Simulation summary

Formula; Space group; System; Functional; Remark; Result
Na2HgTe2; I4/mmm; -; MACE-MPA-0 (machine-learned potential); without LO-TO splitting; highest zone-center phonon 192 cm-1
Ta4VC2N3; P3m1; -; DFT-r2SCAN; -; formation energy -0.91 eV/atom
trigonal W₂TiSi₂C₅; P3m1; -; r2SCAN+SOC; -; formation energy 0.14 eV/atom
SrGeSSe; P4/mmm; -; DFT-PBEsol; -; hole mass (harmonic mean over directions) 0.126 m_e
tetragonal ZrNiSi₂; P4/nmm; -; DFT-PBEsol; -; bulk modulus 145 GPa
tetragonal CaFe₂Si₂; I4/mmm; -1% strain applied along the [100] axis; TPSS; -; "density of states within about 0.2 eV of the Fermi level 0.707 states/eV per atom; spin polarisation near the Fermi level -40.91 %; largest spin moment on one atom 1.642 μB"
triclinic CaAlGa₃O₇; P1; +2% strain applied along the [010] axis; DFT-PBEsol; doubtful: the cell isn't fully relaxed; "energy relative to the unstrained cell 1.208 meV/atom; uniaxial stress, positive in tension 1.457 GPa"
rhombohedral B₂PN; R3m; -; DFT-PBEsol; -; "elastic constant C44 177.4 GPa; Poisson's ratio (Hill average) 0.175; Vickers hardness (empirical estimate) 27.89 GPa; longitudinal speed of sound in a polycrystal 12.15 km/s; transverse speed of sound in a polycrystal 7.627 km/s; elastic Debye temperature 1215 K"